DFT results

* wurtzite ZnO, Na substituting for Zn adjacent to S substituting for O, charge +1, C1 symmetry, local vibrational mode: the 2nd highest of 3 found about its light atoms, in a phonon gap: r²SCAN (remark: its lab check passed, but had no case like this) harmonic frequency ω 313 cm⁻¹, vibrational frequency in the harmonic approximation with the defect's sulfur-32 replaced by sulfur-34 307 cm⁻¹
* diamond-cubic Ge (Fd-3m), Al on Ge's site next to interstitial Li, in its lowest form at each charge: r²SCAN relaxation volume in charge state 0 9.2 Å^3, dE_f/dε for biaxial strain in the (001) plane, tension positive, q = 0 -54 meV/%, rate of change of the formation energy with uniaxial-stress tensile strain along [110], q = 0, lowest value over orientations -31 meV/%, dE_f/dε for uniaxial stress ∥ [110] (ε > 0 in tension, q = 0, max. over orientations) -22 meV/%
* hydroxylated (-111) surface of monoclinic HfO2 (2.3 terminal OH/nm², 2.3 bridging OH/nm², 2.3 H2O/nm²), F atom (bonded to C; one of 6 alike) of intact adsorbed hexafluoroacetylacetone (enol), adsorbed at an areal density of 0.76/nm²: PBEsol ΔSCF on r2SCAN+rVV10 geometries (remark: its lab check passed, but had no case like this; at best metastable, as a reacted form is lower; a bond of the surface opens) F 1s core-level binding energy (CLBE, from the surface's pre-adsorption vacuum level, aligned to one measured peak) 692.61 eV
* Zn in place of one Ti atom 2.2 Å below the TiN(100) surface: r2SCAN+rVV10 on rescaled rev-vdW-DF2 geometries (remark: the same calculation in rev-vdW-DF2 missed its lab check on pure metals) substitution energy of Zn for Ti relative to bulk Zn and bulk Ti 3.90 eV, energy of the impurity at this site relative to the same kind of site 4.2 Å deep (negative means more stable here) -0.09 eV
* splitting of adsorbed SiHCl3 into adsorbed SiHCl2 and one Cl adatom on the Si-terminated (112) face of tetragonal MoSi2 precovered with chlorine at an areal density of 8.1 atoms/nm², 1.24 nm² surface supercell: harmonic transition-state theory on rev-vdW-DF2 (remark: this method missed its lab check on clean surfaces' barriers; the layer has a lower arrangement that the search missed; the surface itself rearranges; the layer rearranges into a higher form than its reference, and a lower one may exist; may include a further rebuilding of the surface) log10(reaction probability per collision from the gas) at 300 °C, site blocking by the layer ignored -25.0
* Sc,Cl-codoped polar orthorhombic ZrO2 (Pca2₁) with Sc on 3.12% of cation sites and Cl on 1.56% of anion sites, at zero stress, one Zr31ScO63Cl SQS realization, spatially uniform switching, roles of polar and spacer layers exchanged: GGA-PBEsol (remark: the same calculation in r2SCAN+rVV10 missed its lab check; another path to the same state is lower; real films switch at far lower fields) intrinsic switching field from the maximum slope of the energy path, forward 13.1 MV/cm, intrinsic coercive field for backward switching, from the steepest slope of the energy path 11.2 MV/cm
* hexagonal GaN, B substituting for Ga adjacent to Ca substituting for Ga, charge -1, Cs symmetry, local vibrational mode: the 7th highest of 8 found about its light atoms, in a phonon gap: r²SCAN (remark: the structure may be metastable in r2SCAN) angle between the c axis and the displacement of the defect B atom 79 °
* amorphous In-Ga-Zn oxide (In:Ga:Zn = 1:1:2), O atom (bonded to 2 Ga and 1 Zn; 3.86 Å from the defect) at an O vacancy (charge +2; the missing O was bonded to 4 Zn; nearest metals Zn at 2.2 Å, Zn at 2.5 Å, Zn at 2.6 Å, Ga at 3.3 Å and Ga at 3.6 Å): HSE06 on r2SCAN geometries (remark: such values missed their lab check; a learned potential made the glass) ¹⁷O NMR quadrupolar coupling parameter C_Q 5.67 MHz
* an extra Rh atom in borosilicate glass with four B to 15 Si, charge -1, Fermi level at mid-gap, mean over cells' lowest sites: PBEsol on r2SCAN geometries (remark: not checked against measurements; the glass is a bond-switching model) dissolution energy relative to bulk Rh 5.02 eV, solution energy referenced to the isolated Rh atom -1.66 eV
* amorphous In-Zn-O with In:Zn = 1:3, H atom (of a hydroxyl; nearest O at 1.000 and 1.59 Å; its O has Zn at 1.97 Å (which has 5 O), Zn at 2.00 Å (4 O), Zn at 2.02 Å (4 O)) at interstitial H (charge -1; as a hydroxyl; nearest metals Zn at 2.2 Å, Zn at 2.4 Å, Zn at 2.5 Å, Zn at 2.5 Å and Zn at 2.6 Å): r²SCAN (remark: such values missed their lab check, which had only other elements; a learned potential made the glass; it may ionize in a larger cell; metals trap two of the electrons, and in HSE06 such forms are almost never as stable as charge +1) ²H C_Q 0.185 MHz, electric field gradient asymmetry parameter 0.06
* amorphous In-Zn-O with In:Zn = 1:5, O atom (bonded to 4 Zn; 3.08 Å from the defect) at an O vacancy (charge 0; the missing O was bonded to 1 In and 3 Zn; nearest metals Zn at 1.7 Å, In at 1.8 Å, Zn at 2.1 Å, Zn at 2.2 Å and Zn at 3.2 Å): LAK on r2SCAN geometries (remark: such values missed their lab check; a learned potential made the glass; includes a lasting rearrangement of the glass) ¹⁷O NMR quadrupolar coupling parameter C_Q -2.24 MHz
* α-Al2O3 (R-3c, no. 167), Au substituting for Al, net spin moment: 0 μB for charge +2, 1 μB for charge +1: r²SCAN (remark: the carrier changes its orbital on the way; such barriers missed their lab check, and real ones can be far lower) classical hole capture barrier at charge +1 from the configuration coordinate diagram 0.00 eV, Marcus barrier for valence-band hole capture by the +1 charge state 0.00 eV
* zincblende InP, P-on-In antisite adjacent to a P-on-In antisite, charge +2, Cs symmetry, local vibrational mode: the 8th highest of 12 found about its light atoms, in a phonon gap: r²SCAN (remark: the defect has a further local mode, which wasn't calculated; further local modes may be missing; may depend on the cell's size and k-points) fractional contribution to the mode kinetic energy from one P neighbor 2.23 Å from the defect's P 0.21, share of the mode's kinetic energy on the defect's P with the longer distance to its nearest P 0.15, share of the mode's kinetic energy on the defect's P with the shorter distance to its nearest P 0.12, fraction of the mode's kinetic energy on one P atom 2.25 Å from the defect P (larger fraction of 2 such atoms) 0.11, fraction of the mode's kinetic energy on one P atom 2.28 Å from the defect P (larger fraction of 2 such atoms) 0.05, mode localisation by kinetic energy fraction on the more weakly participating of 2 P neighbours 2.25 Å from the defect's P 0.05
* second intermediate in the aqueous cleavage of the Si-Si bond of SiH(OH)2-SiH3 (a cluster model of silicon) by OH⁻ with N(CH3)4⁺, 3 further explicit waters, etchant at 1 mol/L, its parts already together, associative path; at this point: with the bond broken and a new group on the center: B3LYP-D4/C-PCM Si–Si_LG distance (LG: leaving group) 4.289 Å
* Cl diffusion along the symmetric tilt grain boundary of hcp Ru with boundary plane (11-21) and tilt axis [1-100]: RPBE (remark: the same calculation in r2SCAN missed its lab check) E(substitutional Cl) − E(most stable Cl state there) 0.00 eV, energy of the Cl–vacancy complex on Ru sites above the most stable Cl configuration there 0.65 eV, relative energy of the Cl interstitial or interstitialcy, referenced to the most stable Cl state there 2.57 eV
* bixbyite In2O3, Hf substituting for In adjacent to an interstitial F atom, charge +1, spin 1/2, on the In site with 6 O at a mean 2.19 Å, about C1 symmetry, nucleus: O with 1 Hf at 2.12 Å, 2 In at 2.13 to 2.34 Å and 1 F at 2.23 Å, with the most spin: PBEsol on HSE06 geometries (remark: a lower, rearranged state exists) isotropic hyperfine interaction with the oxygen-17 nucleus -31.0 MHz, electron–nuclear dipolar coupling constant T for ¹⁷O (A∥ = A_iso + 2T) -95.6 MHz, CQ(¹⁷O) -8.15 MHz, ∫(ρ↑ − ρ↓) dV over the atom's Voronoi cell 0.632 electrons
* AlN(0001) with every outermost Al singly capped (OH:H2O = 3:1), after adsorptive uptake of 2.0 HCl nm⁻², surface unit cell of 1.00 nm²: r2SCAN+rVV10 (remark: a rebuilt layer, which a real surface needn't reach; from a provisional projection; the polar slab has an unscreened field; the starting surface has a lower form) mean ICOHP of the intact N–Al back bonds before modification, for surface N bonded to 2 H of the added atoms -5.78 eV, mean ICOHP per intact N–Al back bond in the modified surface, surface N carrying 2 added H -5.32 eV
* AlCl adsorbed on Al/Cu-terminated η2-CuAl(001) (axes b < c < a): detailed balance with unit sticking on rev-vdW-DF2 (remark: this method missed its lab check on binding energies) desorption rate constant at 200 °C, log10(k/s⁻¹) -3.4, desorption rate constant at 300 °C, log10(k/s⁻¹) 0.0, desorption rate constant at 400 °C, log10(k/s⁻¹) 2.3
* reaction Ru(C6H6)(chd)* → Ru(C6H6)* + chd* on Al-terminated RuAl(100) precovered with 6.2 CH3 per nm², 1.61 nm² cell, chd: 1,3-cyclohexadiene: optB88-vdW//rev-vdW-DF2 (remark: the same calculation in rev-vdW-DF2 missed its lab check on clean surfaces' barriers; the path may rise further; only an estimate, as no saddle converged; further bonds break past the saddle) activation energy from the adsorbed reactant 4.57 eV, Ea,app (from the gas-phase reactant) 3.58 eV
* rutile SnO2 (P4_2/mnm, no. 136), In substituting for Sn adjacent to N substituting for O, charge +4, C1 symmetry, local vibrational mode: the 2nd highest of 4, mainly a stretch of O-N: r²SCAN (remark: its lab check passed, but had no case like this) harmonic ¹⁴N → ¹⁵N isotope shift for the defect N atom -25.2 cm⁻¹, ¹⁶O → ¹⁸O isotope shift of the harmonic frequency for an O atom 1.28 Å from the defect N atom -18.9 cm⁻¹
* gaseous LaH(OEt)2, name: diethoxohydridolanthanum: ωB97X-D3(BJ) Hirshfeld atomic charge of La 0.93 e, Hirshfeld partial charge on the terminal hydrogen bound to the central lanthanum -0.30 e, Hirshfeld charge on each OC2H5 ligand -0.32 e
* Si vacancy-4H complex in the near-interface region of SiO2 on strained Si0.75Ge0.25(110) matched to Si, in the Si0.75Ge0.25, 2.9 Å away from interface 1: HSE (remark: one site in one model; includes a wider rearrangement of the stack; its rebonding leaves an atom further out short of a bond; not checked against measurements) energy of reaction for passivation, with the atomic chemical potential fixed by H2 molecules and EF at the centre of the Si0.75Ge0.25 band gap (negative if energy is released) -1.53 eV
* NO adsorbed on Ir(111) precovered with 2.9 CH2CHCH2 per nm², 1.03 nm² cell: optB88-vdW//rev-vdW-DF2 (remark: the same calculation in rev-vdW-DF2 missed its lab check on clean surfaces) surface binding energy of the adsorbate, Eb (negative if bound) -2.25 eV, E_ads − E_ads(clean surface), positive if weaker -0.11 eV
* non-polar orthorhombic (Pbcn) HfO2 with N on 1.56% of the anion sites and H on 1.56% of the anion sites, Hf32O62NH supercell, cell shape and volume relaxed to zero stress: r²SCAN (remark: not checked against measurements) calculated E_gap (counting any defect levels) 4.4 eV